{"formula": "reaction Ru(CH2CHCHCH2)(PhEt)* → Ru(CH2CHCHCH)(PhEt)* + H* on Ru(0001) precovered with 7.5 NH per nm²", "case": "1.59 nm² cell, PhEt: ethylbenzene", "xc": "optB88-vdW//rev-vdW-DF2", "remark": "the same calculation in rev-vdW-DF2 missed its lab check on clean surfaces' barriers; an adsorbate's ring lies on the surface, and has nearly left its metal; the layer has a lower arrangement that the search missed; the barrier may be far too high, as the path may not begin at the reactant's lowest pose", "activation barrier relative to the adsorbed reactant [eV]": 1.18}
{"formula": "the reaction Zr(CH3)I3* → ZrI3* + CH3* on Al-terminated D023-ZrAl3(110)", "xc": "r2SCAN+rVV10//rev-vdW-DF2", "remark": "this method puts whole depositions too far uphill", "reaction energy with each species adsorbed separately [eV]": 0.39}
{"formula": "cubic Y2O3", "sg": "Ia-3", "case": "Si–O defect pair (Si_Y–O_i), charge -1, C1 symmetry, local vibrational mode: the 5th highest of 5 found about its light atoms", "xc": "DFT-r2SCAN", "remark": "its lab check passed, but had no case like this; may lie within the host's longitudinal optical band", "harmonic ¹⁶O → ¹⁸O isotope shift for the defect O atom [1/cm]": -5.3}
{"formula": "ZnO", "case": "Pt dopant on a Zn site, charge -1, spin 1/2, about Cs symmetry, nucleus: Pt with 3 O at 2.04 to 2.29 Å and 2 Zn at 2.67 to 2.68 Å, part of the defect and with the most spin", "xc": "DFT-HSE06", "remark": "transition-metal guests' couplings missed their lab check; much of the isotropic part may be the PAW potential's error; the orbital term is left out, and may be large", "smallest-magnitude principal value of the ¹⁹⁵Pt hyperfine tensor [MHz]": 3705, "¹⁹⁵Pt principal hyperfine coupling constant (second largest in magnitude) [MHz]": 4157, "largest-magnitude principal value of the ¹⁹⁵Pt hyperfine tensor [MHz]": 4379, "core-polarization contribution to the isotropic ¹⁹⁵Pt hyperfine coupling [MHz]": -909}